* zinc indium gallium oxide (ZnInGaO4) (R3m), Na_Zn defect, ordered approximant, -1 charged defect, excl. free-carrier scattering, directional avg.: PBEsol (partly with r²SCAN force constants) + T-matrix and Boltzmann transport (remark: the same calculation in r2SCAN missed its lab check on dopants that give free carriers; the defect's scattering is probably a little low; the change in the bonds probably reaches beyond the atoms calculated; the real, disordered material conducts heat much less well) lattice heat conductivity for 1 × 10¹⁷ defects per cubic centimetre at room temperature 23.2 W/m·K, phonon thermal conductivity at room temperature and a defect density of 1 × 10¹⁸ cm⁻³ 23.2 W/m·K, phononic thermal conductivity at room temperature with 1 × 10¹⁹ defects per cubic centimetre 23.0 W/m·K, phonon thermal conductivity at room temperature and a defect density of 1 × 10²⁰ cm⁻³ 21.4 W/m·K, phonon thermal conductivity at room temperature and a defect density of 1 × 10²¹ cm⁻³ 14.8 W/m·K
* neutral Be atom interacting with a neutral W atom in vacuum, lowest-energy state found, with respect to the isolated atoms: scalar-relativistic PBE0 (remark: not checked against measurements) interaction energy at a separation of 0.45 Å 649.3 eV, interaction energy at a separation of 0.5 Å 473.8 eV, interaction energy at a separation of 0.6 Å 267.3 eV
* Si-N bond breaking by F⁻(aq) in SiCN modeled as a Si(NH2)3-NHSi(CH3)3 cluster, associative attack at 1 molar etchant, with 3 more water molecules included explicitly: PBE0-D3(BJ)/SMD//B3LYP-D4 (remark: this method missed its lab check; ωB97M-V's Si-N barriers are far below those from measured etch rates) activation free energy at 25 °C (largest rise from the reactants or any earlier minimum) 79.9 kJ/mol, common logarithm of the transition-state theory (TST) rate per bond per second in 1 molar etchant at 25 °C -1.2
* hydroxyl-covered wurtzite-type ZnO(0001) with 5.6 bridged OH groups per nm², band of the bend of OH bonded to three Zn (the lower in wavenumber of 2 such; one mode per cell) at the reacting site after the step O-H* + SiMe3(NMe2) → O-SiMe3* + HNMe2, computational cell 1.1 nm² in area: r²SCAN+rVV10 (remark: such values missed their lab check in r2SCAN+rVV10; the slab has an unscreened polarization field; the product may have lower forms) harmonic vibrational frequency 519 cm-1, harmonic vibrational frequency upon H-to-D isotopic substitution 402 cm-1
* polar orthorhombic (Pca21) Hf0.5Zr0.5O2 with La on 3.12% of the cation sites, Ga on 3.12% of the cation sites and compensating vacancies on 1.56% of the O sites, stress-free, one quasi-random Hf15Zr15LaGaO63 cell, uniform polarization reversal with oxygen crossing the cation planes, through Pbcm: LDA (remark: the same calculation in r2SCAN+rVV10 missed its lab check; real films switch at far lower fields) intrinsic coercive field from max. dE/dP along the path, forward switching 16.4 MV/cm, E_c,int from the path's maximum slope, backward direction 16.4 MV/cm
* amorphous Si3N4 surface with 4.3 NH2 nm⁻² and 4.3 NH nm⁻², MoO2Cl2 adsorbed on a full inhibitor layer of butyltrihydroxysilane (bound by Si(nBu)(OH)3 + NH2* → SiC4H11O3* + NH3; 3.4 per nm²), less one molecule per cell,, 1.16 nm² of surface per supercell: transition-state theory on rev-vdW-DF2//r²SCAN+rVV10 (remark: not checked against measurements; one patch of a glass that a learned potential made; the reference layer relaxed to a lower form; the slab has a lower form; with estimated vibrations) k_B T² d ln k_des/dT for molecular desorption at 400 °C 1.05 eV, log10 of the molecular desorption rate constant in s⁻¹ at 250 °C 8.0, log10 of the molecular desorption rate constant in s⁻¹ at 400 °C 10.3, log10 of the molecular desorption rate constant in s⁻¹ at 550 °C 11.7
* gaseous Ir(C2H4)2⁻, anion of: bis(ethylene)iridium: ωB97M-V//ωB97X-D3(BJ) multiplicity of the most stable spin state 1
* clean W(110) surface, tetrakis(dimethylamido)hafnium adsorbed on a full inhibitor layer of 1,2,4-triazole (bound by triazole → C2H3N3*; 2.7 per nm²), less one molecule per cell,, 1.48 nm² of surface per supercell: r²SCAN+rVV10 (remark: not checked against measurements) adsorption energy of the intact molecule, negative when bound -2.05 eV
* gas-phase dissociation SeH(NMe2)⁺ → SeH⁺ + NMe2: ωB97M-V//ωB97X-D3(BJ) (remark: not checked against measurements) ΔE_diss(0 K) 4.04 eV
* amorphous indium gallium oxide with an atomic In:Ga ratio of 1:5, O atom (bonded to 1 In and 2 Ga at 1.84 to 2.15 Å), non-defective cell, melt-quench realization 2: r²SCAN with semicore states (remark: such values missed their lab check; a learned potential made the glass) ¹⁷O NMR quadrupolar coupling parameter C_Q 4.61 MHz
* clean Pt(111) surface, MoO2Cl2 adsorbed on a full inhibitor layer of butanethiol (bound by BuSH → C4H9S* + ½ H2; 5.4 per nm²), 1.67 nm² of surface per supercell: r²SCAN+rVV10 (remark: not checked against measurements) adsorption energy of the intact molecule, negative when bound -0.59 eV
* β-Ga2O3 (C2/m), C on Ga's site, tetrahedral Ga site, charge +1, C relaxed off the site, no free-carrier scattering, 1e20 defects/cm³, averaged over directions: HSE06 (partly with r²SCAN force constants) + T-matrix and Boltzmann transport (remark: the same calculation in r2SCAN missed its lab check on dopants that give free carriers) lattice thermal conductivity κ_L at room temperature in the mass-only approximation for defect scattering 15.6 W/m·K
* Si2N2O (Cmc2_1), Vac_O-N_O, charge +2, spin 1/2, about Cs symmetry, nucleus: Si with 1 O at 1.62 Å and 3 N at 1.71 to 1.73 Å, 3.88 Å from the atom with the most spin, mean of 2 alike: DD-PBE0 on HSE06 geometries (remark: the isotropic part lacks core polarization) isotropic hyperfine constant a(²⁹Si) 1.31 MHz, ²⁹Si anisotropic hyperfine parameter b (with A∥ = a + 2b) -0.30 MHz
* a-HfO2 (6.7 OH/nm²), reaction O-H* + HfCl4 → O-HfCl3* + HCl at a full inhibitor layer of butylphosphonic acid (bound by BuPO3H2 + OH* → PC4H10O3* + H2O; 3.3 per nm²), 1.19 nm² supercell, gas pressure 10 Pa: transition-state theory on optB88-vdW//r²SCAN+rVV10 (remark: not checked against measurements; one patch of a glass that a learned potential made; the top may be a constrained point on the way into the layer; with estimated vibrations) log10(r_net / s⁻¹) per site at 150 °C, competing reactions neglected 2.5, log10(r_net / s⁻¹) per site at 250 °C, competing reactions neglected 2.5, log10(r_net / s⁻¹) per site at 350 °C, competing reactions neglected 1.9
* initially bare Si(100), with buckled dimers (p(2×2)), after adsorbing 3.4 Cl per nm², removal of one surface atom as SiCl(g), 1.18 nm² cell: HSE06//r²SCAN+rVV10 (remark: not checked against measurements; an upper bound) ΔE_removal at the most favorable site found, with any ligands drawn from the surface 5.85 eV
* MgAl2O4 spinel (Fd-3m), Fe on Al's site: DD-RSH-CAM (remark: less sure for a partly filled d or f shell; the host's gap may be too wide; this method missed its lab check) (2+/+) double donor level above the valence band 0.98 eV, (2+/+) double donor level below the conduction band 8.26 eV, (+/0) donor level above the valence band 1.45 eV, donor ionization energy (+/0) 7.78 eV, acceptor ionization energy (0/-) 6.09 eV, (0/-) acceptor level below the conduction band 3.14 eV
* an isolated pair of neutral S and Rb atoms, lowest electronic state found, classical scattering by the repulsive part of the potential, by centre-of-mass energy: scalar-relativistic LDA (remark: not checked against measurements) MTCS at 100 eV 4.00 Å², MTCS at 300 eV 2.35 Å², MTCS at 1000 eV 1.12 Å², MTCS at 3000 eV 0.531 Å²
* monoclinic ZrO2, Cl_O defect, charge +2, spin 1/2, on the O site with 3 Zr at a mean 2.09 Å, about C1 symmetry, nucleus: Zr with 7 O at 2.06 to 2.30 Å and 1 Cl at 2.95 Å, 2.19 Å from the atom with the most spin: HSE06 (remark: this charge is never the stable one) C_Q(⁹¹Zr) -32.9 MHz, asymmetry parameter η 0.42, spin density integrated over the atom's Voronoi cell -0.010 electrons, net s-electron spin within the atom's projector augmented-wave sphere -0.002 electrons, PAW-sphere p spin population of the atom -0.001 electrons, integrated d spin density inside the atomic PAW sphere -0.007 electrons
* methylated amorphous SiO2 (a model of SiOCH), with 2.8 Si-CH3 and 1.4 OH per nm², pentanenitrile adsorbed, 1.45 nm² cell, gas at 10 Pa: transition-state theory on ωB97M-V//r²SCAN+rVV10 (remark: not checked against measurements; one patch of a glass that a learned potential made; the slab may have a lower form) log10(equilibrium coverage) of the molecularly adsorbed species at 250 °C, as a fraction of sites and with reactions neglected -5.1
* V_Si near the SiO2/Si(110) interface, d = 1.0 Å into Si from interface 1, site coordinated by 1 O and 3 Si atoms: HSE06 (remark: one site in one model; includes a wider rearrangement of the stack; not converged with the cell's size; this method missed its lab check) effective correlation energy U (negative for negative-U behavior), charge state +1 0.22 eV
* corundum (Al2O3), Cl_O-Cl_O, charge +2, atom: Al with 4 O at 1.79 to 1.94 Å and 2 Cl at 2.27 to 2.29 Å, 2.3 Å from the defect: PBEsol ΔSCF on r²SCAN geometries (remark: such values missed their lab check, which had only other elements) Al 2p core-level shift (CLS) referenced to the ideal bulk crystal 0.62 eV
* a-TiO2 (4.1 OH/nm²), reaction O-H* + SiMe3(NMe2) → O-SiMe3* + HNMe2 (SiMe3(NMe2) = (dimethylamino)trimethylsilane), 1.46 nm² supercell, gas pressure 10 Pa: transition-state theory on HSE06-D3(BJ)//r²SCAN+rVV10 (remark: r2SCAN+rVV10 missed its lab check on sticking probabilities; one patch of a glass that a learned potential made) activation energy of the reaction from the adsorbed state, from the local Arrhenius slope at 250 °C 0.41 eV, log10(k/s⁻¹) from the adsorbed state at 250 °C 8.8, log10 of the back-reaction rate constant in s⁻¹ at 250 °C 2.3, log10 of the reactive uptake coefficient at 250 °C -0.1
* (111) surface of TiN with a full oxygen overlayer where the next nitrogen layer would lie and hydrogen on every third oxygen atom, N atom (in C6H19N2Si, which has no bond to the surface; bonded to 2 C and Si) of reacted SiMe2(NMe2)2 (turned into C6H19N2Si (with H from the slab, with no bond to the surface)), surface coverage 1.08 nm⁻²: r²SCAN ΔSCF on r²SCAN+rVV10 geometries (remark: not checked against measurements; an idealized termination; other products may be lower; the hole is probably overscreened in this small cell; a charge-transfer final state, so the main line may lie higher) N 1s core-level shift (CLS) referenced to N with 2 C and one Si as neighbors in the free SiMe2(NMe2)2 molecule, with the adsorbate-free substrate's work function added 0.61 eV, final-state (screening) part of the N 1s shift (relative to N bonded to 2 C and Si in gaseous SiMe2(NMe2)2, after adding the adsorbate-free surface's work function) -1.17 eV
* lanthanum ruthenium boride (LaRu3B2) (P6/mmm), r2SCAN lattice parameters and atomic positions: r²SCAN+SOC + Boltzmann transport with a constant mean free path (remark: the same calculation in r2SCAN missed its lab check) weak-field ordinary Hall coefficient at 295 K with the magnetic field along the a axis 0.962 ×10⁻¹⁰ m³/C, low-field ordinary Hall coefficient R_H at 295 K for B ∥ c 0.318 ×10⁻¹⁰ m³/C, orientationally averaged weak-field ordinary Hall coefficient at 295 K 0.747 ×10⁻¹⁰ m³/C